Calculations on a neutral V_{N} center (site 6 of 8) in ordered Sn₀.₅GeSi₁.₅N₄ (space group #6) (pure-element reservoirs, 28-atom supercell) with revTPSS (remark: doubtful: it includes the strain energy of another functional's geometry) yield a formation energy of 2.87 eV.
Calculations on Cs₂F₆GaRb (space group #225) with rev-vdW-DF2 yield a calculated Eg of 6.05 eV.
With TPSS, we obtain for a Re_{Ga} center in chalcopyrite CuGaS₂ (1/8 substitution) (remark: doubtful: it includes the strain energy of another functional's geometry) a substitutional energy of 3.38 eV.
Calculations on CuRu₃Ta₂Ti₂ (space group #160) with r2SCAN+D3(BJ)-ATM yield an electronic density of states near the Fermi level (within about 0.4 eV) of 0.630 states/eV per atom.
With SevenNet-l3i5 (machine-learned potential), we obtain for a neutral Pd_{Ni} center in Ge₄NiPd₃ (space group #6) (pure-element reservoirs, 32-atom supercell) a formation energy of -0.28 eV.
Calculations on Ag substituting for Mg in Mg2C3 (space group Pnnm) (1 in 16) with r2SCAN+D3(BJ) yield a net spin magnetization integrated over the cell of 0.997 Bohr magnetons and a largest atomic spin magnetic moment of 0.074 Bohr magnetons.
Calculations on the (110) facet of Ni₃TiZn₂ (space group #123) (5.8 Å thick film) with GGA-PBEsol yield an electronic density of states near the Fermi level (within about 0.2 eV) of 0.598 states/eV per atom.
With PBEsol0, we obtain for a Si_{B} center in BBaF₅ (space group #31) (1/4 substitution) a calculated largest energy gap near the Fermi level of 4.733 eV, a calculated highest occupied to lowest unoccupied eigenvalue gap of 3.877 eV, a net spin magnetization integrated over the cell of 1 Bohr magnetons and a largest atomic spin magnetic moment of 0.303 Bohr magnetons.
Calculations on the (101) facet of La₂Pd₂Sn (space group #127) (12.2 Å thick film) with r²SCAN yield a surface formation energy of 1.08 J m-2.
Calculations on AtOTl₃ (space group #194) with EV93 yield a calculated minimum vertical band gap of 1.513 eV.
With r²SCAN, we obtain for the (112̄0) facet of AlN₂Ta (space group #156) (4.7 Å thick film) (remark: doubtful: the gap is so narrow that the bands may be crossed or inverted) a calculated minimum vertical band gap of 0.274 eV.
With rVV10, we obtain for a Se_{S} center in 1T-NbS₂ (space group #164) (1/18 substitution) an electronic density of states near the Fermi level (within about 0.4 eV) of 0.554 states/eV per atom.
Calculations on ordered Cs₀.₂K₀.₈H (space group #12) with GGA-PBEsol yield a volume per atom of 23.8 Å³/atom.
Measurements on CuInTe2 (I-42d) find a = 6.179, c = 12.36 Å (tetragonal). Calculations on CuInTe₂ (space group #122) with r²SCAN yield a unit-cell edge length a of 6.228 Å and a cell parameter along the c axis of 12.48 Å.
With r²SCAN, we obtain for CrIrTiZn (space group #216) a heat of formation of -0.52 eV/atom.
Calculations on GaSb₃SnZn (space group #44) with AM05 yield an electronic density of states near the Fermi level (within about 0.4 eV) of 0.106 states/eV per atom.
With PET-MAD-S 1.6 (machine-learned potential), we obtain for a Cd_{In} center in ordered YSc₁.₅In₀.₅N₃ (space group #47) (1/4 substitution) a substitutional energy of 0.60 eV.
With r²SCAN, we obtain for a neutral Rh vacancy (5-fold site) in Ca2Rh3PtSn4 (space group P-4m2) (30-atom cell, from the pure elements) a formation energy of 1.07 eV.
With r2SCAN+SOC, we obtain for the (101̄0) facet of GeNbTi (space group #189) (17.8 Å thick film) a calculated Eg of 0.00 eV.
Calculations on Ag₂BeCl₄ (space group #121) with r²SCAN yield a G_VRH of 1.66 GPa, a VRH-averaged elastic modulus E of 4.83 GPa, a C11 of 20.56 GPa, a C12 of 18.32 GPa, a C13 of 21.99 GPa and a C33 of 27.77 GPa.
With r²SCAN, we obtain for Zr substituting for Sc (site 2 of 2) in Sc6GeSe2S3 (space group C2/m) (1 in 18) a substitutional energy of 0.91 eV.
With MS-B86bl, we obtain for V2GaB (space group R3m) an electronic density of states near the Fermi level (within about 0.4 eV) of 0.476 states/eV per atom.
With HSE, we obtain for a Ca_{Na} center (site 1 of 2) in InNa₂O₄Rh (space group #10) (1/8 substitution) (remark: doubtful: it includes the strain energy of another functional's geometry) a substitutional energy of -1.29 eV.
Calculations on Bi substituting for Se in KAcSeTe (space group R3m) (1 in 7) with HSE yield a calculated largest energy gap near the Fermi level of 1.149 eV, a calculated highest occupied to lowest unoccupied eigenvalue gap of 0.830 eV, a net spin magnetization integrated over the cell of 1 Bohr magnetons and a largest atomic spin magnetic moment of 0.356 Bohr magnetons.